crystal & space group & system & theory & result \\
\hline
Cu₂ZnSiSe₂S₂ & #5 & cobalt substitutional on copper (Co_Cu) & the study of a defect (r2SCAN, against HSE06's band edges) & ΔEf of the defect at midgap under optimal growth conditions for its formation 1.10 eV \\
Al2HfO5 & Cmcm & interstitial F & the study of a defect (r2SCAN, against HSE06's band edges) & ΔEf of the defect at midgap under optimal growth conditions for its formation -0.34 eV; interstitial formation energy at mid-gap (elemental reference) -3.30 eV \\
moissanite-6H (SiC) & - & aluminum substitutional on silicon (Al_Si) & the study of a defect (r2SCAN, against HSE06's band edges, with one trapped carrier's self-interaction removed) & ΔEf of the defect at midgap under optimal growth conditions for its formation 0.72 eV \\
tetragonal LaVO₄ & - & sodium substitutional on lanthanum (Na_La) & the study of a defect (r2SCAN, against HSE06's band edges, with one trapped carrier's self-interaction removed) & ΔEf of the defect at midgap under optimal growth conditions for its formation 2.21 eV \\
α-Si3N4 & P31c & C on N's site & the study of a defect (r2SCAN, against HSE06's band edges) & ΔEf of the defect at midgap under optimal growth conditions for its formation 1.27 eV \\
K₂SnSe₂ & #14 & phosphorus substitutional on selenium (P_Se) & the study of a defect (r2SCAN+rVV10, against HSE06's band edges, with one trapped carrier's self-interaction removed) & ΔEf of the defect at midgap under optimal growth conditions for its formation 0.46 eV; ΔHf of the defect at EF = E_VBM + Eg/2 on its energetically preferred site, in its most favorable growth limit 0.46 eV \\
ZrO2 & Pca21 & Mg on Zr's site & the study of a defect (r2SCAN, against HSE06's band edges) & ΔEf of the defect at midgap under optimal growth conditions for its formation 0.10 eV \\
ZrSi₂O₆ & #15 & sodium interstitial defect (Naᵢ) & the study of a defect (r2SCAN, against HSE06's band edges, with one trapped carrier's self-interaction removed) & ΔEf of the defect at midgap under optimal growth conditions for its formation -1.45 eV; interstitial formation energy at mid-gap (elemental reference) -2.45 eV \\
Cu2Al2Se3S & C2 & Hg on Al's site & the study of a defect (r2SCAN, against HSE06's band edges) & ΔEf of the defect at midgap under optimal growth conditions for its formation 0.25 eV \\
Li2SrSnTe4 & I-42m & Te vacancy & the study of a defect (r2SCAN+rVV10, against HSE06's band edges) & ΔEf of the defect at midgap under optimal growth conditions for its formation 1.28 eV \\
ordered Mg₀.₅Cd₀.₅Se & #115 & phosphorus substitutional on selenium (P_Se) & the study of a defect (r2SCAN+rVV10, against HSE06's band edges) & ΔEf of the defect at midgap under optimal growth conditions for its formation 1.29 eV \\
orthorhombic CaTiO₃ & #62 & manganese substitutional on titanium (Mn_Ti) & the study of a defect (r2SCAN, against HSE06's band edges) & ΔEf of the defect at midgap under optimal growth conditions for its formation -0.21 eV; ΔHf of the defect at EF = E_VBM + Eg/2 on its energetically preferred site, in its most favorable growth limit -0.21 eV \\
ordered Sb₂Se₂.₆₂₅S₀.₃₇₅ & #2 & lithium interstitial defect (Liᵢ) & the study of a defect (r2SCAN+rVV10, against HSE06's band edges) & ΔEf of the defect at midgap under optimal growth conditions for its formation 0.41 eV; interstitial formation energy at mid-gap (elemental reference) -1.69 eV \\
BeZnGe₂As₄ & #121 & indium substitutional on germanium (In_Ge) & the study of a defect (r2SCAN, against HSE06's band edges) & ΔEf of the defect at midgap under optimal growth conditions for its formation 0.31 eV \\
Ag₂CdSiSe₃S & #8 & cobalt substitutional on silicon (Co_Si) & the study of a defect (r2SCAN+rVV10, against HSE06's band edges) & ΔEf of the defect at midgap under optimal growth conditions for its formation 1.08 eV; ΔHf of the defect at EF = E_VBM + Eg/2 on its energetically preferred site, in its most favorable growth limit 1.08 eV \\
B1 ZnO & - & silicon interstitial defect (Siᵢ) & the study of a defect (r2SCAN, against HSE06's band edges) & ΔEf of the defect at midgap under optimal growth conditions for its formation 1.52 eV; interstitial formation energy at mid-gap (elemental reference) -2.05 eV \\
Ag₂Ga₂SeS₃ & #5 & magnesium substitutional on gallium (Mg_Ga) & the study of a defect (r2SCAN, against HSE06's band edges) & ΔEf of the defect at midgap under optimal growth conditions for its formation 0.41 eV; ΔHf of the defect at EF = E_VBM + Eg/2 on its energetically preferred site, in its most favorable growth limit 0.41 eV \\
AcH₂I & #164 & missing hydrogen atom (v_H) & the study of a defect (r2SCAN+rVV10, against HSE06's band edges) & ΔEf of the defect at midgap under optimal growth conditions for its formation -0.06 eV \\
Bi₃Te₂S & #164 & hydrogen interstitial defect (Hᵢ) & the study of a defect (r2SCAN+rVV10, against HSE06's band edges) & ΔEf of the defect at midgap under optimal growth conditions for its formation 0.86 eV \\
Wadsley–Roth Nb₉VO₂₅ & - & ruthenium substitutional on vanadium (Ru_V) & the study of a defect (r2SCAN, against HSE06's band edges) & ΔEf of the defect at midgap under optimal growth conditions for its formation 0.89 eV \\
Cu2CdSnSe3S & Cm & interstitial N & the study of a defect (r2SCAN, against HSE06's band edges) & ΔEf of the defect at midgap under optimal growth conditions for its formation 3.80 eV; interstitial formation energy at mid-gap (elemental reference) 2.77 eV \\
PdSiSe₃ & #12 & phosphorus interstitial defect (Pᵢ) & the study of a defect (r2SCAN+rVV10, against HSE06's band edges) & ΔEf of the defect at midgap under optimal growth conditions for its formation 2.50 eV; interstitial formation energy at mid-gap (elemental reference) 1.95 eV \\
PdSe & #135 & silver interstitial defect (Agᵢ) & the study of a defect (r2SCAN, against HSE06's band edges) & ΔEf of the defect at midgap under optimal growth conditions for its formation 0.61 eV; interstitial formation energy at mid-gap (elemental reference) 0.60 eV \\
δ′-SrSiO₃ & - & zinc interstitial defect (Znᵢ) & the study of a defect (r2SCAN, against HSE06's band edges) & ΔEf of the defect at midgap under optimal growth conditions for its formation 2.61 eV; interstitial formation energy at mid-gap (elemental reference) 2.61 eV \\